orthorhombic NbFePb2O6 (No. 38) by PET-OMat-S (machine-learned potential) -> lowest optical-branch frequency at the BZ center (negative for an imaginary mode) 43.67 cm-1
orthorhombic Mg3SeTe2 (No. 44), under biaxial strain of +2.25% in the (010) plane, other dimensions fixed by CHGNet 0.3.0 (machine-learned potential) -> lowest optical-branch frequency at the BZ center (negative for an imaginary mode) 44.00 cm-1
monoclinic VTa3S10 (No. 8) by PET-MAD-S 1.6 (machine-learned potential) -> lowest optical-branch frequency at the BZ center (negative for an imaginary mode) -44.46 cm-1
monoclinic Al2LiNaO4 (No. 12), strained +2.4% in shear between [001] and [010] by SevenNet-l3i5+D3(BJ) (machine-learned potential) -> lowest optical-branch frequency at the BZ center (negative for an imaginary mode) 204.6 cm-1
monoclinic Al4PAs3 (No. 8) by PBE+D3(BJ) -> lowest optical-branch frequency at the BZ center (negative for an imaginary mode) 73.76 cm-1
orthorhombic Pb2SnC3 (No. 44) by DFT-PBEsol -> lowest optical-branch frequency at the BZ center (negative for an imaginary mode) 80.12 cm-1
monoclinic Zn3MgO4 (No. 8), (100) in-plane biaxial strain of +1.2% by rigid-ion Morse (force field) -> lowest optical-branch frequency at the BZ center (negative for an imaginary mode) 116.5 cm-1
hexagonal Hf3Si3N8 (No. 174) by PET-OMat-S (machine-learned potential) -> lowest optical-branch frequency at the BZ center (negative for an imaginary mode) -107.5 cm-1
Ga4Al3As6P (I-4m2) by MACE-MPA-0 (machine-learned potential) -> lowest optical-branch frequency at the BZ center (negative for an imaginary mode) 47.91 cm-1
hexagonal MoWS2Te2 (No. 187), at a pressure of 4 GPa by r2SCAN+rVV10 -> lowest optical-branch frequency at the BZ center (negative for an imaginary mode) 35.18 cm-1
tetragonal BiPt2SrP (No. 107) by PET-OMat-S (machine-learned potential) -> lowest optical-branch frequency at the BZ center (negative for an imaginary mode) -82.63 cm-1
tetragonal Ni3CoFe2Mn2 (No. 99) by PET-OMat-S (machine-learned potential) -> lowest optical-branch frequency at the BZ center (negative for an imaginary mode) 84.51 cm-1
trigonal Rh3Si2 (No. 164) by MACE-MPA-0 (machine-learned potential) -> lowest optical-branch frequency at the BZ center (negative for an imaginary mode) 171.7 cm-1
hexagonal TaTiSi2 (No. 187), +1.2% uniaxial deformation along [001] by MACE-MPA-0 (machine-learned potential) -> lowest optical-branch frequency at the BZ center (negative for an imaginary mode) 111.7 cm-1
InGaTe2 (I4/mcm), +1.2% biaxial strain in the (001) plane by DFT-PBEsol -> lowest optical-branch frequency at the BZ center (negative for an imaginary mode) -35.71 cm-1
trigonal HfS2 (No. 164), keeping the HfSe2 lattice by rev-vdW-DF2 -> lowest optical-branch frequency at the BZ center (negative for an imaginary mode) 135.2 cm-1